Simulation summary

[RPBE] cobalt on Mo sites in the tetragonal MoSi₂(110) / Ti-terminated TiN(111) coincidence interface, A = 0.71 nm² per solute, coincidence lattice of 4:9 surface meshes, azimuthal rotation 0.1°, TiN strained by 0.9% and 0.6% (remark: not checked against measurements; an idealized interface, with no sites tried inside the TiN): segregation energy from a substitutional site in bulk MoSi2 (negative if bound) (most stable site) = -1.78 eV
[r2SCAN] W replacing Mo at the (114)[11̄0] STGB in C11b MoSi₂, solute on the Mo site 0.5 Å away from the interface plane, boundary area of 0.81 nm² per solute atom (remark: not checked against measurements): segregation energy from a substitutional site in bulk MoSi2 (negative if bound) = 0.02 eV